Computed values

| Compound | Space group | System | Method | Result | expt. |
|---|---|---|---|---|---|
| GdMoO5 | P21/c | - | r2SCAN meta-GGA | mass density 5.32 g/cc; decomposition energy (negative if stable) 53 meV atom⁻¹; cohesive energy Ec 6.01 eV atom⁻¹ | - |
| NiPd2O5 | Cc | - | r2SCAN+U | mass density 6.88 g/cc; decomposition energy (negative if stable) 59 meV atom⁻¹; D(EF) 0.09 per eV per atom | - |
| Al6B | Pmmm | no spin | r2SCAN meta-GGA | mass density 2.80 g/cc; cohesive energy Ec 3.90 eV atom⁻¹; D(EF) 0.342 per eV per atom | - |
| Sn3Ge5 | P-3 | - | r2SCAN meta-GGA | mass density 5.47 g/cc; decomposition energy (negative if stable) 61 meV atom⁻¹; cohesive energy Ec 3.59 eV atom⁻¹; D(EF) 0.09 per eV per atom | - |
| Ag2NbO3 | P-3 | - | r2SCAN meta-GGA | mass density 6.85 g/cc; decomposition energy (negative if stable) 45 meV atom⁻¹; cohesive energy Ec 5.15 eV atom⁻¹; D(EF) 0.04 per eV per atom | - |
| ScMnB3C | Pbam | - | r2SCAN meta-GGA | mass density 4.73 g/cc; decomposition energy (negative if stable) 103 meV atom⁻¹; cohesive energy Ec 6.09 eV atom⁻¹; D(EF) 0.24 per eV per atom | - |
| Ti2CN4 | P1 | - | r2SCAN+rVV10 | mass density 3.14 g/cc; decomposition energy (negative if stable) 84 meV atom⁻¹; cohesive energy Ec 6.36 eV atom⁻¹; D(EF) 0.15 per eV per atom | - |
| Y3Rh2Sb3 | R3m | - | r2SCAN meta-GGA | mass density 7.33 g/cc; cohesive energy Ec 5.00 eV atom⁻¹; D(EF) 0.557 per eV per atom | - |
| SrGaS3 | P21/c | - | r2SCAN meta-GGA | mass density 3.58 g/cc; decomposition energy (negative if stable) 71 meV atom⁻¹; cohesive energy Ec 4.09 eV atom⁻¹ | - |
| GeTaS4 | P21/m | - | r2SCAN+rVV10 | mass density 4.90 g/cc; decomposition energy (negative if stable) 25 meV atom⁻¹; cohesive energy Ec 4.90 eV atom⁻¹; D(EF) 0.12 per eV per atom | - |
| Y4AgGa3 | P63/mmc | - | r2SCAN meta-GGA | mass density 5.48 g/cc; decomposition energy (negative if stable) 240 meV atom⁻¹; cohesive energy Ec 3.90 eV atom⁻¹; D(EF) 0.83 per eV per atom | - |
| MgAl3O | P21/m | - | r2SCAN meta-GGA | mass density 2.57 g/cc; decomposition energy (negative if stable) 278 meV atom⁻¹; cohesive energy Ec 3.98 eV atom⁻¹; D(EF) 0.24 per eV per atom | - |
| InGa2AlO6 | P21/m | - | r2SCAN meta-GGA | mass density 5.67 g/cc; decomposition energy (negative if stable) 28 meV atom⁻¹; cohesive energy Ec 5.18 eV atom⁻¹ | - |
| Zn3MoO6 | P3 | - | r2SCAN meta-GGA | mass density 3.70 g/cc; decomposition energy (negative if stable) 53 meV atom⁻¹; cohesive energy Ec 4.50 eV atom⁻¹ | - |
| BeNiHfS4 | Pnma | no spin | r2SCAN+rVV10 | mass density 5.23 g/cc; cohesive energy Ec 5.06 eV atom⁻¹; D(EF) 0.288 per eV per atom | - |
| FeSnSe3 | P-1 | - | r2SCAN+rVV10 | mass density 5.90 g/cc; decomposition energy (negative if stable) 98 meV atom⁻¹; cohesive energy Ec 3.63 eV atom⁻¹ | - |
| CaSi2Sb | P4/nmm | - | r2SCAN meta-GGA | mass density 3.74 g/cc; decomposition energy (negative if stable) 289 meV atom⁻¹; cohesive energy Ec 3.75 eV atom⁻¹; D(EF) 0.32 per eV per atom | - |
| Sc2TiSi | P42/n | - | r2SCAN meta-GGA | mass density 3.46 g/cc; decomposition energy (negative if stable) 90 meV atom⁻¹; cohesive energy Ec 4.82 eV atom⁻¹; D(EF) 0.57 per eV per atom | - |
| Si2CO6 | I41/a | - | r2SCAN+rVV10 | mass density 2.29 g/cc; decomposition energy (negative if stable) 20 meV atom⁻¹; cohesive energy Ec 6.30 eV atom⁻¹ | - |
| Ir9Te2 | P-31m | no spin | r2SCAN meta-GGA | mass density 13.56 g/cc; cohesive energy Ec 6.11 eV atom⁻¹; D(EF) 0.596 per eV per atom | - |
| FeNi2 | Cmmm | - | r2SCAN meta-GGA | mass density 8.74 g/cc; decomposition energy (negative if stable) 12 meV atom⁻¹; cohesive energy Ec 4.77 eV atom⁻¹; D(EF) 0.77 per eV per atom | FeNi2 (awaruite, Pm-3m): density 8.1 g/cm³ (natural mineral, specific gravity, minor Co, S and SiO2) |
| EuTiCr3As5 | P63mc | - | r2SCAN meta-GGA | mass density 6.48 g/cc; decomposition energy (negative if stable) 25 meV atom⁻¹; cohesive energy Ec 3.88 eV atom⁻¹; D(EF) 0.49 per eV per atom | - |
| ZrMo2N4 | Pbcn | - | r2SCAN meta-GGA | mass density 7.12 g/cc; decomposition energy (negative if stable) -150 meV atom⁻¹; cohesive energy Ec 6.28 eV atom⁻¹ | - |
| CuInSn2SiN4 | P21/c | - | r2SCAN+rVV10 | mass density 6.31 g/cc; decomposition energy (negative if stable) 142 meV atom⁻¹; cohesive energy Ec 4.44 eV atom⁻¹ | - |
| LaGa3N4 | Pbca | no spin | r2SCAN meta-GGA | mass density 5.97 g/cc; cohesive energy Ec 4.68 eV atom⁻¹ | - |
| GeBN2Cl | P21 | - | r2SCAN+rVV10 | mass density 3.23 g/cc; decomposition energy (negative if stable) 55 meV atom⁻¹; cohesive energy Ec 5.13 eV atom⁻¹ | - |
| Ba3SrLa4V8O24 | P4/mmm | - | r2SCAN meta-GGA | mass density 6.43 g/cc; decomposition energy (negative if stable) -1 meV atom⁻¹; cohesive energy Ec 6.40 eV atom⁻¹ | - |
| CaMnN2 | P21/c | - | r2SCAN meta-GGA | mass density 3.88 g/cc; decomposition energy (negative if stable) 51 meV atom⁻¹; cohesive energy Ec 4.55 eV atom⁻¹ | - |
| NaYAu2As2 | Pnnm | - | r2SCAN+rVV10 | mass density 8.59 g/cc; decomposition energy (negative if stable) 60 meV atom⁻¹; cohesive energy Ec 3.97 eV atom⁻¹; D(EF) 0.06 per eV per atom | - |
| ScTaO3S | P-1 | - | r2SCAN+rVV10 | mass density 6.09 g/cc; cohesive energy Ec 6.98 eV atom⁻¹ | - |
| Ba2V2Se5 | P-1 | - | r2SCAN meta-GGA | mass density 5.13 g/cc; decomposition energy (negative if stable) 56 meV atom⁻¹; cohesive energy Ec 4.46 eV atom⁻¹; D(EF) 0.26 per eV per atom | - |
| Al2Sb3F15 | P31m | - | r2SCAN meta-GGA | mass density 3.01 g/cc; decomposition energy (negative if stable) 55 meV atom⁻¹; cohesive energy Ec 4.38 eV atom⁻¹ | - |